Within HSE06, a carbon vacancy close to the interface between a SiO2 overlayer and 4H-SiC(11-20) (2.3 Å past interface 1 into 4H-SiC, position bonded to 4 silicon atoms) (remark: one site in one model; the carrier is trapped on other atoms nearby; involves a charge that breaks a bond of the interface's own; this method missed its lab check; includes rebonding) is found to have a vertical (+2 → +1) level relative to the valence band maximum of 4H-SiC of 1.61 eV, an E_rel (q: +2 → +1, after the vertical transition) of 1.36 eV and a ΔQ = (Σ mi ΔR_i²)^½ between charge states +2 and +1 of 10.8 amu^½ Å.
Within RPBE//rev-vdW-DF2, MoF6 adsorbed on the Si-terminated Mo3Si(110) surface precovered with 8.9 Si atoms/nm² (periodic surface cell of 1.35 square nanometres) (remark: the same calculation in rev-vdW-DF2 missed its lab check on clean surfaces) is found to have a ΔE_ads (negative for stable adsorption) of -1.20 eV and a change in adsorption energy relative to the clean surface (positive = weaker binding) of 0.06 eV.
Within r2SCAN+rVV10, Ru on B's site in free-standing monolayer h-BN (remark: depends on the cell's size; a lower bound, as the guest's own compounds aren't counted; not checked against measurements) is found to have a formation enthalpy of the neutral defect, ΔHf(q = 0), B-rich, Ru chemical potential set by hcp Ru of 7.87 eV and a formation enthalpy of the neutral defect, ΔHf(q = 0), N-rich, Ru chemical potential set by hcp Ru of 5.18 eV.
the gallium nitride GaN in F-43m, No. 216 (under [100] uniaxial tensile stress) was studied in r2SCAN (remark: this method missed its lab check; in r2SCAN an instability sets in before the peak), where its ideal tensile strength (first maximum of the true stress) equals 76.0 GPa and its ideal strength to Young's modulus ratio equals 0.427.
Within RPBE on r2SCAN geometries, Y diffusion via vacancies in titanium carbide TiC in Fm-3m, No. 225 (on the Ti sublattice, in a pair with one Ti vacancy) (remark: the same calculation in r2SCAN missed its lab check; an upper bound; a lower path may be missing) is found to have an activation energy of diffusion at a fixed vacancy concentration of 4.26 eV.
A Zn atom (bonded to 4 O; 3.74 Å from the defect) at two interstitial H from a split H2 (charge 0; as one H on metal and a hydroxyl; the metals nearest to either H are Zn at 1.7 Å, Zn at 1.8 Å, In at 2.7 Å, Zn at 2.7 Å and Zn at 2.7 Å) in amorphous In-Ga-Zn oxide (In:Ga:Zn = 5:1:6) was studied in r2SCAN (remark: not checked against measurements; a learned potential made the glass; with the core hole its sign may differ), where its initial-state Zn 1s core-level binding energy shift relative to the Zn average in the defect-free film equals 0.13 eV and its initial-state chemical shift of the Zn 1s XPS binding energy from the same atom's defect-free value equals 0.22 eV.
the reaction OC(O)CC(O)O* → CC(O)O* + CO2* on Pt(111) was studied in rev-vdW-DF2 (remark: not checked against measurements), where its energy change of the surface reaction, each species adsorbed on its own equals -0.87 eV.
Within r2SCAN, an ordered substitutional alloy with Nb occupying 1/16 of the W sites in W in Im-3m, No. 229 (charge-neutral W15Nb cell with Pm-3m symmetry, uniaxial tensile loading along [100], all other stress components relaxed to zero) is found to have a volumetric strain at a tensile strain of 15% of 5.3 %, a volumetric strain at a tensile strain of 17.5% of 5.7 %, a volumetric strain at a tensile strain of 18.8% of 5.9 % and a volumetric strain at a tensile strain of 20% of 5.9 %.
An Au interstitial (Au_i) in Bi3SbTe6 in R-3m, No. 166 (alloy with ordered site occupancies) was studied in r2SCAN+rVV10, where its gold Bader net charge at a total defect charge of +1 equals -0.16 e and its gold Bader net charge at a total defect charge of -1 equals -0.42 e.
Within HSE06, S on P's site next to a vacancy of P in zinc-blende InP in F-43m (charge +1, spin 1/2, about C1 symmetry, nucleus: In with 3 P at 2.56 to 2.62 Å and 1 In at 3.23 Å, 4.08 Å from the atom with the most spin) (remark: this charge is never the stable one) is found to have an atomic spin population (Voronoi partitioning) of 0.134 electrons, a Ns↑ − Ns↓ in the atom's PAW sphere of 0.039 electrons, a p-orbital spin population in the atom's PAW sphere of 0.066 electrons and an integrated d spin density inside the atomic PAW sphere of 0.005 electrons.
an SnS-type monolayer of PbSnSSe (Sn and S above, Pb and Se below) (relaxed from a polar start) was studied in PBEsol (remark: not checked against measurements), where its absolute VBM position (referenced to the vacuum above) equals -4.689 eV and its vacuum-aligned CBM (top-side vacuum reference) equals -3.515 eV.
gaseous HfCl2(NEt2) (name: dichloro(diethylamido)hafnium) was studied in G0W0@ωB97X-D3(BJ)//ωB97X-D3(BJ) (remark: not checked against measurements), where its binding energy of occupied level 19, counted from the highest, with levels of like energy grouped equals 24.2 eV, its binding energy of occupied level 20, counted from the highest, with levels of like energy grouped equals 24.8 eV and its binding energy of occupied level 21, counted from the highest, with levels of like energy grouped equals 27.8 eV.
A surface Ti atom (bonded to 5 O, and to F of the adsorbate; 1.6 Å below the adsorbate-free surface's top heavy atom; one of 3 alike) beside intact adsorbed HfF4 on hydroxylated anatase TiO2 (001) facet with 4.7 singly coordinated OH groups per nm² (surface coverage 0.78 nm⁻²) was studied in HSE06 ΔSCF on r2SCAN+rVV10 geometries (remark: its lab check passed, but had no case like this; the real surface's full reconstruction is left out; its calibration, in a metal, may not carry over; less sure for a transition metal in a compound), where its Ti 2p3/2 binding energy (referenced to the vacuum level of the adsorbate-free surface, calibrated to one measured line) equals 463.86 eV.
A H interstitial paired with Mg incorporated on the Al sublattice (H_i–Mg_Al) in aluminum nitride AlN (charge +1, spin 1/2, about Cs symmetry, nucleus: Mg with 4 N at 1.98 to 2.23 Å, part of the defect, 2.23 Å from the atom with the most spin) was studied in PBEsol on HSE06 geometries (remark: the isotropic part lacks core polarization), where its ²⁵Mg Fermi contact term a_iso equals 4.38 MHz and its ²⁵Mg axial hyperfine parameter b (A∥ = a + 2b) equals -1.11 MHz.
a 4-atom Sn cluster on bare TaC(100) (unreacted with the surface) was studied in RPBE (remark: the same calculation in r2SCAN+rVV10 missed its lab check), where its total energy difference, heaped or upright configuration minus flat-lying configuration equals 0.49 eV.
Zn2SnO4 (P4122) doped with 1.5×10^21 cm^-3 Ta on Sn sites (12.5% substitution) (periodic charge-neutral doping, pristine r2SCAN lattice constants, SOC not included) was studied in TASK on r2SCAN geometries (remark: not checked against measurements), where its number of free electrons per dopant atom equals 1.
Within PBE0-D3(BJ) on r2SCAN+rVV10 geometries, the reaction Si-Si + HCl → Si-Cl + H-Si of one molecule with one Si-Si bond in a-Si:H with 10 at.% H (H12Si108 model) (Si bonded to 4 Si is attacked and Si bonded to 4 Si leaves, its back bonds at 89°, 111° and 134° to the one 2.33 Å bond chosen for a low TS) (remark: the same calculation in r2SCAN+rVV10 missed its lab check on reaction energies; a learned potential made the glass; some cells of the glass have a lower form) is found to have an energy of reaction from the separated gas molecule and glass, negative when energetically favored of -0.27 eV.
Rh incorporated on the Mg sublattice (Rh_Mg) in normal spinel MgAl2O4 was studied in r2SCAN with HSE06 band edges (remark: a further charge may be stable), where its highest stable defect charge state equals 3 e and its lowest stable charge state equals -3 e.
Within DD-r2SCAN, an O interstitial paired with Ti incorporated on the Zr sublattice (O_i–Ti_Zr) in monoclinic ZrO2 in P21/c, No. 14 (ground-state structure at each charge state q) (remark: the supercell may bias an open shell's anisotropy; not checked against measurements) is found to have a strain derivative of the defect formation energy, dE_f/dε, for biaxial tension in the (001) plane, q = +1, EF at the VBM of 114 meV/% and a strain coefficient of the formation energy for uniaxial stress along [100], tension positive, charge state q = +1, EF = VBM of -2 meV/%.
NH2 adsorbed on the MeCp-precovered Rh(111) surface (1.9 MeCp/nm²) (periodic surface cell of 1.57 square nanometres) was studied in r2SCAN+rVV10//rev-vdW-DF2 (remark: the same calculation in rev-vdW-DF2 missed its lab check on clean surfaces; the slab's lower magnetic state isn't used; the clean surface's cell may differ in width), where its change in adsorption energy relative to the clean surface (positive = weaker binding) equals 0.20 eV.
An ordered monolayer of the phosphonic acid C4H11O3P (R-PO(OH)2 → RPO3H* + ½ H2, R = butyl) on bare WC(0001), ending in W (3.42 molecules per square nanometre, with 1 in the computational cell) was studied in optB88-vdW on rev-vdW-DF2 geometries (remark: this kind of calculation missed its lab check; such changes were mostly too negative; noisy by about 0.05 eV), where its coating-induced work function change equals -2.56 eV.
The recoil ejection of AlF(OH) from the surface of amorphous Al2O3 bearing OH, reconstructed and then loaded with 0.9 HF per square nanometre (16.22 eV of recoil energy imparted along the outward normal to the entire AlF(OH) moiety, attached via 2 Al–O bonds with its Al lying 2.05 Å beneath the topmost atom, 1.11 nm² simulation cell, 0 K, single run) was studied in r2SCAN molecular dynamics (remark: a learned potential made the glass), where its rise in potential energy 7.7 fs into the simulation equals 1.35 eV, its rise in potential energy 15.67 fs into the simulation equals 3.33 eV, its rise in potential energy 24.06 fs into the simulation equals 5.05 eV, its rise in potential energy 32.89 fs into the simulation equals 6.43 eV, its rise in potential energy 43.39 fs into the simulation equals 7.86 eV and its rise in potential energy 55.39 fs into the simulation equals 9.09 eV.
A substitutional Be atom (Be_Nb) in Nb was studied in r2SCAN (remark: the same calculation in PBEsol missed its lab check), where its V_rel equals -7.4 Å³, its strain derivative of the formation energy under tensile biaxial strain in the (110) plane equals 38 meV/% and its ∂E_form/∂ε for [100] uniaxial loading with free lateral relaxation, tensile strain positive equals 24 meV/%.
Within RPBE, Zr diffusion along the coincidence interface of Cu(111) with N-terminated TiN(111) (matched at 4:3 surface cells, rotated by 30°, TiN strained by -2.4% and -2.4%) (remark: the same calculation in r2SCAN missed its lab check; an idealized interface; may depend on the cell's width) is found to have a barrier to zirconium migration by an interstitial or interstitialcy mechanism along [-101] of 1.58 eV and a barrier to zirconium migration by an interstitial or interstitialcy mechanism along [1-21] of 1.58 eV.